Computed values

intermediate in the aqueous oxidation of the Si-H bond of Si(AsH2)(SiH3)(OH)-H (a cluster model of silicon with arsenic) by H2O2, 3 further explicit waters, etchant at 1 mol/L, multistep oxidation; at this point: adduct
functional: ωB97M-V/SMD//B3LYP-D4
Si-H Wiberg bond order (bond to the leaving group): 0.86
intrinsic atomic orbital charge on the central Si: 0.97 e
intrinsic atomic orbital charge on the leaving H: -0.20 e

TaC [Fm-3m], Pt on C's site, rich limits set by the pure elements or spontaneous vacancies, ignoring other compounds
functional: r²SCAN
remark: not checked against measurements
solution energy (Ta-rich, Pt from bulk Pt): 3.48 eV
solution energy (C-rich, Pt from bulk Pt): 4.12 eV

gas-phase F⁺ formation via e⁻ + ZnF → Zn + F⁺ + 2e⁻
functional: ωB97M-V//ωB97X-D3(BJ)
remark: not checked against measurements
thermochemical threshold energy at 0 K: 20.32 eV

CpMo(CO)2NO/H<sub>2</sub>O thermal ALD process for Mo on Mo(110), doses: 10 Pa for 2 s then 100 Pa for 10 s, with 5 s purges
functional: a mean-field microkinetic model on rev-vdW-DF2 (worse than guessing on published processes)
remark: this model missed its lab check; the model has no sink for the precursor's carbon, so any that stays limits growth; saturation is unsure, as dense layers rebuild the surface; no growth of Mo, with solid MoO2 favoured; that may be false, as this functional puts deposition too far uphill
net Mo growth per cycle (300 °C): 0.00 atoms/nm²

Ge-doped 3C-SiC (F-43m, 7.6×10²⁰ cm⁻³, 1.56% of C sites substituted), periodic neutral impurities, r2SCAN lattice of the undoped host, spin-orbit coupling neglected
functional: TASK on r2SCAN geometries
remark: not checked against measurements; the valence band edge is ill-defined
theoretical mean energy of the impurity band in the gap (above the valence band edge): 0.37 eV
theoretical bottom of the impurity band in the gap (above the valence band edge): 0.19 eV
theoretical top of the impurity band in the gap (above the valence band edge): 0.52 eV
filling of the impurity band in the gap: 100 %
share on Ge of the impurity band in the gap: 24 %
share on Ge's neighbors of the impurity band in the gap: 16 %

a-InGaO (In:Ga = 1:1), Ga atom (neighbours O at 1.83, 1.85, 1.85 and 1.88 Å; nearest metal Ga at 3.08 Å; 5.22 Å from the defect) at an O vacancy (charge +1; the missing O was bonded to 3 In; nearest metals In at 2.0 Å, In at 2.1 Å, In at 2.5 Å, Ga at 3.4 Å and In at 3.4 Å)
functional: r²SCAN
remark: not checked against measurements; a learned potential made the glass; this method's Ga and In couplings were 30 to 70% too small in two measured radicals; the isotropic part lacks core polarization; this form is never the stable one in HSE06
isotropic ⁶⁹Ga hyperfine coupling: 29.9 MHz
principal ⁶⁹Ga hyperfine value (smallest in size): 28.4 MHz
principal ⁶⁹Ga hyperfine value (middle in size): 28.6 MHz
principal ⁶⁹Ga hyperfine value (largest in size): 32.7 MHz

Zn2SnO4 [P4122], interstitial K
functional: DD-RSH-CAM
distance from the K atom to its nearest neighbour, O (charge +1): 2.23 Å

formation of the [SiF<sub>3</sub>(OH)<sub>2</sub>]⁻ anion by H⁺ release from aqueous [SiF<sub>3</sub>(OH)(H<sub>2</sub>O)]
functional: DLPNO-CCSD(T)/CBS//B3LYP-D4 plus ωB97M-V/SMD solvation with no outer waters and a literature proton hydration energy
remark: the same calculation in ωB97M-V/SMD missed its lab check; the method's mean absolute error on like measurements is 4.4 log units
pKa at 25 °C: -1.7

α-cristobalite SiO<sub>2</sub>(101) with 4.9 Q3 silanols (single Si-OH) per nm², reaction O-SiH(NMe2)2* + H → O-SiH(NMe2)(NMeCH2)* + H2 (hydrogen abstraction by a radical; following O-H* + SiH(NMe2)3 → O-SiH(NMe2)2* + HNMe2; the grafted Si is bonded to one O of the surface), periodic surface cell, 1.63 nm²
functional: r2SCAN+rVV10
remark: not checked against measurements
adsorption energy before reaction (negative if bound): -0.06 eV
reaction energy (from the separated reactants to the separated products): -0.45 eV
reaction energy (from the separated reactants to the separated products, at the best site found): -0.63 eV
reaction energy (from the separated reactants to the adsorbed products, before desorption): -0.49 eV
desorption energy of the gaseous product: 0.04 eV

diamond cubic Si [Fd-3m], Au on Si's site next to interstitial C, charge 0, spin 3/2, about Cs symmetry, nucleus: Si with 3 Si at 2.38 to 2.39 Å and 1 Au at 2.53 Å, 5.66 Å from the atom with the most spin
functional: HSE
remark: a state with opposed spins is lower; the ground state is unsure; rough, as it's sensitive to the k-mesh; the isotropic part lacks core polarization
isotropic ²⁹Si hyperfine coupling a: -15.1 MHz
axial ²⁹Si hyperfine coupling b (A∥ = a + 2b): -2.65 MHz

SiH2(NHtBu)2 adsorbed on fluorinated β-Ga2O3(010), with 2.9 terminal F and 8.7 bridging F per nm², coverage 0.49 per nm², reacted: split into SiC8H21N2F (with F from the surface, on Ga) and H (on Ga), 1 Si-H bond opened
functional: RPBE-D3//r2SCAN+rVV10
remark: not checked against measurements; the surface is metastable, as it has a lower form; other products may be lower
reactive adsorption energy from the gas (negative if exothermic): -2.65 eV

gas-phase reaction Al(OEt)3 → AlH(OEt)2 + MeCHO
functional: ωB97M-V//PBE0-D3(BJ)
remark: not checked against measurements; the saddle lies below the separated products
activation enthalpy at 298 K (one step): 162.3 kJ/mol
Gibbs energy of activation at 298 K and 1 bar (one step): 163 kJ/mol
Gibbs energy of activation at 500 K and 1 bar (one step): 162 kJ/mol
Gibbs energy of activation at 700 K and 1 bar (one step): 160 kJ/mol

Hf<sub>0.5</sub>Zr<sub>0.5</sub>O<sub>2</sub>:Ca (Pca2₁, 3.12% cation-site substitution, 1.56% of O sites vacant for charge balance), (111) film, -2% biaxial strain, one Zr<sub>16</sub>Hf<sub>15</sub>CaO<sub>63</sub> SQS
functional: LDA
remark: not checked against measurements
mean static permittivity (at fixed strain): 22.5
static permittivity normal to the film (at fixed strain): 23.8
mean optical permittivity: 5.27
static permittivity along the long axis a (at fixed strain): 19.2
static permittivity along b (at fixed strain): 23.3
static permittivity along the polar axis c (at fixed strain): 24.9

clean Rh(111), C atom (in C6H18N3Si; bonded to 3 H and N; C-N 1.47 Å; one of 5 alike) of reacted SiH(NMe2)3 (split into C6H18N3Si (on Rh) and H (on Rh)), surface coverage 1.01 nm⁻²
functional: r2SCAN+rVV10
remark: other products may be lower
shortest bond length C-H: 1.09 Å
longest bond length C-H: 1.10 Å
height above the adsorbate-free surface's top heavy atom: 2.9 Å

Al2O3 on In0.5Ga0.5As(110), Ga atom (bonded to 1 H at 1.59 Å and 3 As at 2.43 to 2.50 Å; 1.2 Å into the In0.5Ga0.5As from the interface) in a stack
functional: HSE06 ΔSCF
remark: atoms' shifts narrowly missed their lab check; one small model of the interface; the alloy is an ordered stand-in
core-level Ga 2p binding-energy shift (relative to the mean line inside the In0.5Ga0.5As): -0.49 eV

atomic oxygen on the bare RuAl(110) surface, coverage of 1.00 nm⁻²
functional: RPBE
remark: the same calculation in r2SCAN+rVV10 missed its lab check
adsorption energy (negative if bound): -5.63 eV
adsorption energy (against half a free O2 molecule): -2.73 eV

C [Fd-3m], B on C's site, neutral, 1 unpaired electron, 1e20 defects/cm³
functional: r2SCAN + T-matrix and Boltzmann transport
remark: this method missed its lab check; leaves out scattering by the defect's spin or reorientation; the change in the bonds probably reaches beyond the atoms calculated; rough, as its electronic state depends on the k-points; the force constants are rough; sensitive to a small gap between the defect's levels
lattice thermal conductivity at 200 K: 2450 W/(m K)
lattice thermal conductivity at 400 K: 968 W/(m K)
lattice thermal conductivity at 600 K: 691 W/(m K)

the reaction Al(CH3)BrCl* → Al(CH3)Cl* + Br* on Al/Sc-terminated Al3Sc(111)
functional: harmonic transition-state theory on r2SCAN+rVV10//rev-vdW-DF2
remark: the same calculation in rev-vdW-DF2 missed its lab check on barriers
log10 of the forward rate constant in s⁻¹ (200 °C): 10.9
log10 of the forward rate constant in s⁻¹ (300 °C): 11.1
log10 of the forward rate constant in s⁻¹ (400 °C): 11.3
log10 of the backward rate constant in s⁻¹ (300 °C, per site at unit coverages): 9.0
log10 of the reaction probability per collision from the gas (300 °C): 0.0

m-HfO<sub>2</sub>, N interstitial, spin-1/2 center with charge +2 and roughly C1 symmetry
functional: PBEsol on HSE06 geometries
net spin on all the Hf atoms: 0.03 electrons
net spin on all the N atoms: 0.61 electrons
net spin on all the O atoms: 0.36 electrons

wurtzite AlN [P63mc], Mn on Al's site, charge -1, 5 unpaired electrons
functional: r2SCAN + T-matrix
remark: not checked against measurements; the defect's scattering is probably a little low; a weak resonance can come from the cell's size; leaves out scattering by the defect's spin or reorientation
resonant phonon-scattering frequency: 5.0 THz

short-circuited W(110)/Hf<sub>0.5</sub>Zr<sub>0.5</sub>O<sub>2</sub>(001)/W(110) capacitor with a polar Pca2_1 film, 8 cation planes thick, ordered alloy, bcc W strained to fit the film, abrupt single-domain model, polarization counted from cubic fluorite, polarized from bottom to top, with one O moved from the film's outermost layer into the electrode at the top interface, one per 79 Å², neutral cell, planes counted from the interface that the polarization points away from
functional: r2SCAN+rVV10
remark: not checked against measurements
out-of-plane polar cation-anion offset in cation plane 2: 0.29 Å
out-of-plane polar cation-anion offset in cation plane 3: 0.30 Å
out-of-plane polar cation-anion offset in cation plane 4: 0.30 Å
out-of-plane polar cation-anion offset in cation plane 5: 0.31 Å
out-of-plane polar cation-anion offset in cation plane 6: 0.31 Å
out-of-plane polar cation-anion offset in cation plane 7: 0.31 Å

amorphous In-Ga-Zn oxide (In:Ga:Zn = 10:1:1), O atom (bonded to 2 In and 1 Ga at 1.83 to 2.14 Å), defect-free, quenched sample 4
functional: r²SCAN
remark: such values missed their lab check; a learned potential made the glass
quadrupole coupling C_Q of ¹⁷O: 5.30 MHz
field-gradient asymmetry η: 0.72

Ru(0001) surface with a 1/4 ML p(2×2) oxygen adlayer in hcp hollow sites, surface Ru atom (bonded to 9 Ru, and to 2 O of the adsorbate; 1.1 Å below the adsorbate-free surface's top heavy atom) beside reacted O2 (split into 2 × O (on Ru)), surface coverage 0.99 nm⁻²
functional: r2SCAN+rVV10
remark: other products may be lower
shortest bond length Ru-Ru: 2.64 Å
longest bond length Ru-Ru: 2.74 Å
bond length Ru-O (to the adsorbate): 2.01 Å

cleavage of free Ni(OH)<sub>2</sub>⁺ into Ni(OH) and OH with the charge remaining on Ni(OH)
functional: ωB97M-V//ωB97X-D3(BJ)
remark: not checked against measurements
dissociation energy at 0 K: 2.13 eV

the aqueous equilibrium [Zn(C2HO4)(H2O)4]⁺ ⇌ [Zn(C2O4)(H2O)4] + H⁺, ligand, in any protonation state: oxalate
functional: PBE0-D3(BJ)/SMD//B3LYP-D4 with 12 explicit outer waters
remark: the same calculation in ωB97M-V/SMD missed its lab check; the method's mean absolute error on like measurements is 2.2 log units
pKa at 25 °C: -0.1

hexagonal GaN, complex formed by substitutional As on the N site and a Ga monovacancy, lowest-energy configuration for each charge state
functional: HSE
remark: not checked against measurements
change in formation energy at a hydrostatic volume change of -1.5% (charge -3, Fermi level at the valence band top): 257 meV
change in formation energy at a hydrostatic volume change of +1.5% (charge -3, Fermi level at the valence band top): -267 meV
change in formation energy at -2% biaxial strain in the (001) plane (charge -3, Fermi level at the valence band top): 256 meV
change in formation energy at +2% biaxial strain in the (001) plane (charge -3, Fermi level at the valence band top): -852 meV
change in formation energy at -1% strain under uniaxial stress along [100] in the most favourable orientation (charge -3, Fermi level at the valence band top): -71 meV
change in formation energy at +1% strain under uniaxial stress along [100] in the most favourable orientation (charge -3, Fermi level at the valence band top): -195 meV

gas-phase reaction Zn(NEt2)2 + HF → ZnF(NEt2) + HNEt2
functional: ωB97M-V//PBE0-D3(BJ)
remark: not checked against measurements
reaction enthalpy at 298 K: -51.2 kJ/mol
Gibbs energy of reaction at 298 K and 1 bar: -65 kJ/mol
Gibbs energy of reaction at 500 K and 1 bar: -75 kJ/mol
Gibbs energy of reaction at 700 K and 1 bar: -86 kJ/mol

melt-quenched amorphous InGaZnO<sub>4</sub> (quench rate 3 K/ps), O atom (bonded to 1 In and 2 Ga; 2.73 Å from the defect) at an O vacancy (charge +2; the missing O was bonded to 2 In and 1 Zn; nearest metals In at 2.2 Å, Zn at 2.5 Å, Ga at 2.9 Å, In at 3.4 Å and Zn at 3.5 Å)
functional: LAK on r2SCAN geometries
remark: such values missed their lab check; a learned potential made the glass
quadrupole coupling C_Q of ¹⁷O: 5.24 MHz

P4mm PbTiO<sub>3</sub>(001) ferroelectric capacitor with SrO-terminated SrRuO<sub>3</sub>(001) top and bottom electrodes in short circuit, thickness 21 cation planes, terminated by TiO<sub>2</sub>, SrRuO<sub>3</sub> in the cubic perovskite structure strained to match the ferroelectric, abrupt junctions, single-domain state
functional: HSE06 band edges on the r2SCAN+rVV10 line-up
remark: this method missed its lab check; sensitive to spin; carriers spilled into the film in r2SCAN+rVV10, so barriers and fields reflect a pinned band edge, not the interface
electron barrier (interface that the polarization points away from): 2.05 eV
electron barrier (interface that the polarization points toward): 0.29 eV
hole barrier (interface that the polarization points away from): 0.78 eV
hole barrier (interface that the polarization points toward): 2.55 eV

β-Si3N4 [P63/m], Ta on Si's site, in its lowest form at each charge
functional: DD-r2SCAN
remark: the spin is unsure; not checked against measurements
lowest principal value of the elastic dipole (positive if it expands the crystal) (charge -1, Fermi level at the valence band top): 10.0 eV
middle principal value of the elastic dipole (positive if it expands the crystal) (charge -1, Fermi level at the valence band top): 23.7 eV
highest principal value of the elastic dipole (positive if it expands the crystal) (charge -1, Fermi level at the valence band top): 24.6 eV

single H substituting for one O in amorphous In–Zn oxide of composition In:Zn = 5:1, Fermi level at the CB minimum, reservoirs ½O<sub>2</sub> and ½H<sub>2</sub>
functional: HISS
remark: a learned potential made the glass; not checked against measurements
standard deviation over sites of the formation energy (charge +1): 0.34 eV

the gas-phase dissociation GaMe(iBu)⁻ → Ga(iBu) + CH3⁻
functional: ωB97M-V//ωB97X-D3(BJ)
remark: not checked against measurements
dissociation energy at 0 K: 2.47 eV